{"formula": "zinc-blende CdTe", "sg": "F-43m", "xc": "PET-OMAD-S+D3(BJ) (machine-learned potential)", "energy of formation [eV/atom]": -0.27, "lab value": "formation enthalpy = -92 kJ/mol (298 K)"}
{"formula": "ordered Zn0.75Cd0.25O", "sg": "P-43m", "xc": "r²SCAN", "energy of formation [eV/atom]": -1.49}
{"formula": "W2MoS3Se3", "sg": "Cm", "case": "sheet, 1 layer", "xc": "DFT-LDA", "remark": "doubtful: it includes the strain energy of another functional's geometry", "energy of formation [eV/atom]": -0.78}
{"formula": "ordered Ge0.25Si0.75", "sg": "C2/m", "xc": "r²SCAN", "remark": "doubtful: it includes the strain energy of another functional's geometry", "energy of formation [eV/atom]": 0.02}